DFT results

| Crystal | Case | Method | Remark | Result |
|---|---|---|---|---|
| bare β-Si3N4 (0001) surface | surface Si atom (bonded to 3 N, and to Cl of the adsorbate; 0.3 Å below the adsorbate-free surface's top heavy atom; one of 3 alike) beside intact adsorbed HfCl4, adsorbate coverage of 0.67 per nm² | HSE06 ΔSCF on r²SCAN+rVV10 geometries | its lab check passed, but had no case like this; the surface is metastable, as it has a lower form; partly dissociated, with a bond stretched by over 18% | core-level Si 2p3/2 binding energy (from the vacuum level of the adsorbate-free surface, calibrated to one measured line) 107.63 eV; core-level Si 2p3/2 binding-energy shift (relative to the substrate's own line) 0.82 eV |
| am-SiO2 with a surface OH concentration of 4.1 per nm² | Si atom (in H2ISi; bonded to 2 H and I, and to O of the surface) of the adsorbed product of the step O-H* + SiH2I2 → O-SiH2I* + HI, adsorbate coverage of 0.69 per nm² | HSE06 ΔSCF on r²SCAN+rVV10 geometries | its lab check passed, but had no case like this; one small patch, and a learned potential made the glass; the surface is metastable, as it has a lower form; the product may have lower forms | core-level Si 2p3/2 binding energy (from the vacuum level of the adsorbate-free surface, calibrated to one measured line) 108.02 eV; core-level Si 2p3/2 binding-energy shift (relative to the substrate's own line) -0.89 eV |
| adsorbate-free CoSi2(111) cut to expose an intact Si-Co-Si sandwich layer | surface Si atom (bonded to 3 Co and 2 Si, and to Cl of the adsorbate; level with the adsorbate-free surface's top heavy atom) beside reacted SOCl2 (split into OS (on Co and Si) and 2 × Cl (on Co and Si)), adsorbate coverage of 0.91 per nm² | r²SCAN ΔSCF on r²SCAN+rVV10 geometries | its lab check passed, but had no case like this; other products may be lower | core-level Si 2p3/2 binding energy (from the Fermi level, calibrated to one measured line) 99.45 eV; core-level Si 2p3/2 binding-energy shift (relative to the substrate's own line) 0.06 eV; initial-state part of the Si 2p3/2 shift (relative to the substrate's own line) 0.18 eV; final-state (screening) part of the Si 2p3/2 shift (relative to the substrate's own line) -0.12 eV |
| Si(100)-p(2×2) (clean, buckled dimers) | surface Si atom (bonded to 3 Si; level with the surface's top heavy atom; one of 4 alike) | PBEsol ΔSCF on r²SCAN+rVV10 geometries | - | core-level Si 2p3/2 binding energy (from the vacuum level, calibrated to one measured line) 103.91 eV; core-level Si 2p3/2 binding-energy shift (relative to the substrate's own line) -0.43 eV |
| bare NiSi(010), in the setting Pnma, whose b is the shortest axis | surface Si atom (bonded to 4 Ni and Si, and to Cl of the adsorbate; 0.1 Å above the adsorbate-free surface's top heavy atom; one of 2 alike) beside intact adsorbed SnCl4, coverage 0.89 per nm² | r²SCAN ΔSCF on r²SCAN+rVV10 geometries | its lab check passed, but had no case like this; the thin slab distorts; the surface is metastable, as it has a lower form; partly dissociated, with a bond stretched by over 18%; at best metastable, as a reacted form is lower | core-level Si 2p3/2 binding energy (from the Fermi level, calibrated to one measured line) 99.91 eV; core-level Si 2p3/2 binding-energy shift (relative to the substrate's own line) 0.35 eV; initial-state part of the Si 2p3/2 shift (relative to the substrate's own line) 0.28 eV; final-state (screening) part of the Si 2p3/2 shift (relative to the substrate's own line) 0.07 eV |
| p(2×1)-O/Mo(110) (0.5 ML, threefold hollow) | Si atom (bonded to 3 H and N; Si-N 1.75 Å) of intact adsorbed trisilylamine, adsorbate coverage of 0.89 per nm² | r²SCAN ΔSCF on r²SCAN+rVV10 geometries | its lab check passed, but had no case like this; at best metastable, as a reacted form is lower | core-level Si 2p3/2 binding energy (from the Fermi level, calibrated to one measured line) 101.29 eV |
| amorphous Al2O3 with 7.2 OH per nm² | Si atom (in CH3Cl2Si; bonded to C and 2 Cl, and to O of the surface) of reacted SiMeCl3 (split into CH3Cl2Si (on O) and Cl (with no bond to the surface)), coverage 0.90 per nm² | PBEsol ΔSCF on r²SCAN+rVV10 geometries | its lab check passed, but had no case like this; one small patch, and a learned potential made the glass; the surface is metastable, as it has a lower form; other products may be lower | core-level Si 2p3/2 binding energy (from the vacuum level of the adsorbate-free surface, calibrated to one measured line) 107.44 eV |